First-principles data

rhombohedral LN [R3c, No. 161], carbon replacing oxygen, in the growth that favours it most, with chemical potentials relative to the elements of 0 eV for C and -3.56 eV for O by r2SCAN with HSE06 band edges (remark: not checked against measurements) → formation energy in the +4 charge state with the Fermi level at the valence band maximum -9.45 eV, formation energy in the +3 charge state with the Fermi level at the valence band maximum -5.69 eV, formation energy in the +2 charge state with the Fermi level at the valence band maximum -2.49 eV, formation energy in the +1 charge state with the Fermi level at the valence band maximum 1.05 eV, formation energy in the 0 charge state with the Fermi level at the valence band maximum 4.37 eV, formation energy in the -1 charge state with the Fermi level at the valence band maximum 7.79 eV
tetraboron carbide (B₄C) [Cm, No. 8], interstitial nickel atom, in the growth that favours it most, with chemical potentials relative to the elements of -0.37 eV for Ni by r2SCAN with HSE06 band edges (remark: a lower state may be missing; not checked against measurements) → formation energy in the +2 charge state with the Fermi level at the valence band maximum 1.77 eV, formation energy in the +1 charge state with the Fermi level at the valence band maximum 1.95 eV, formation energy in the 0 charge state with the Fermi level at the valence band maximum 3.04 eV, formation energy in the -1 charge state with the Fermi level at the valence band maximum 7.03 eV, formation energy in the -2 charge state with the Fermi level at the valence band maximum 10.51 eV, defect formation energy with EF halfway between the VBM and CBM 3.04 eV